formula & symmetry & functional & result \\
\hline
NaVTcS3 & P-1 & r²SCAN & separation of the two highest valence bands in the VBM spin channel 0.01 eV \\
LaYAu & Amm2 & r²SCAN & Bader volume averaged over La sites 27.1 Å^3; Bader volume averaged over Y sites 20.3 Å^3; Bader volume averaged over Au sites 39.6 Å^3 \\
CoAu2Zn5 & I4/mmm & r²SCAN & electron occupation of the 3d subshell per cobalt atom 8.0; occupied Co 3d band center relative to the Fermi level -2.52 eV; electron occupation of the 5d subshell per gold atom 9.8; occupied Au 5d band center relative to the Fermi level -5.21 eV; electron occupation of the 3d subshell per zinc atom 10; occupied Zn 3d band center relative to the Fermi level -7.92 eV \\
Cu2HgSnTe2S2 & C2 & r2SCAN+rVV10 & real dielectric function ε1(633 nm) 8.3; imaginary permittivity ε″ at 633 nm 7.2 \\
Y3RhIr2InSn2 & Amm2 & r²SCAN & E_f -0.89 eV atom⁻¹ \\
HfTa2N4 & Cmcm & r²SCAN & reflectance at 450 nm 22 %; reflectance at 550 nm 31 %; reflectance at 633 nm 39 %; reflectance at 650 nm 40 % \\
spinel Cu2GeO4 & I41/amd & r²SCAN & Ge quadrupolar coupling magnitude 2.50 MHz; highest pure quadrupole resonance frequency of germanium 0.417 MHz; main component Vzz of the EFG tensor at O 10.5 ×10²¹ V/m²; η of the EFG at O 0.68; O quadrupolar coupling magnitude 6.50 MHz; highest pure quadrupole resonance frequency of oxygen 1.81 MHz \\
PuHBrCl & R3m & r2SCAN+rVV10 & Br quadrupolar coupling magnitude 29.5 MHz; highest pure quadrupole resonance frequency of bromine 15.2 MHz; main component Vzz of the EFG tensor at Cl 0.89 ×10²¹ V/m²; η of the EFG at Cl 0.44; Cl quadrupolar coupling magnitude 1.75 MHz; highest pure quadrupole resonance frequency of chlorine 0.904 MHz \\